Calculated properties

PBEsol run on 2H-Si0.5Ge0.5, under uniaxial strain of +2.4% in the [11-20] direction finished: a-axis length = 3.918 Å, lattice constant c = 6.444 Å, ρ = 3.848 g/cc, average nearest-neighbour interatomic distance = 2.403 Å, minimum first-shell distance around Si = 2.403 Å, first-shell Si bond distance (max.) = 2.423 Å
r²SCAN run on chalcostibite-type copper antimony diselenide, biaxial ε∥ = +1.5%, (001) plane finished: first-shell Cu bond distance (max.) = 2.427 Å, perpendicular strain ε⊥ along the (001) normal = -1.357 %
r2SCAN+rVV10 run on Cs2PbZnBr6 (Pmm2) finished: ΔEf = -1.63 eV atom⁻¹
PET-MAD-S 1.6 (machine-learned potential) run on yttrium scandium aluminum nitride YSc4AlN6 (Pm), under +1.2% shear between [001] and [010] finished: strain energy = 0.675 meV atom⁻¹, shear stress = 1.626 GPa
PBEsol run on B3BiAsSb (P3m1) finished: ΔEf = 0.47 eV atom⁻¹
PBE run on hexagonal La2O3 (P-3m1), +1% uniaxial strain along [0001] finished: lowest ω_opt(Γ) (< 0 if imaginary) = 96.22 1/cm, orientationally averaged electronic relative permittivity εr,∞ = 4.742, directionally averaged long-wavelength refractive index = 2.178, signed birefringence (nε − nω) = -0.035; vs experiment: unstrained La2O3 (P-3m1): electronic permittivity = 4 (from refractive index squared), refractive index = 2.03 (at 589 nm, only one index listed)
PBE+D3 run on inverse spinel magnesium orthostannate (Imma), under +1.5% shear between [010] and [001] (remark: doubtful) finished: reciprocal of the direction-averaged inverse hole effective mass = 2.422 m₀
PBE run on Tl3ClBr2 (P-6m2), biaxial ε∥ = -1.2%, (0001) plane finished: lowest ω_opt(Γ) (< 0 if imaginary) = 20.65 1/cm
WC run on bcc wolfram finished: near-Fermi-level density of states (DOS, window half-width ≈ 0.2 eV) = 0.467 states/eV per atom, ⟨vF⟩ = 8.258 10⁵ m/s
PBEsol+D3(BJ) run on CuSbF2Cl2 (Pmn21) (remark: doubtful: it includes the strain energy of another functional's geometry) finished: ΔEf = -1.22 eV atom⁻¹
r²SCAN run on niobium tungsten oxide Nb3WO8 (Cmmm), P = 6 GPa finished: volume per atom = 11.4 Å^3/atom
MACE-MPA-0 (machine-learned potential) run on YAlInN3 (P3m1) finished: volume per atom = 12.1 Å^3/atom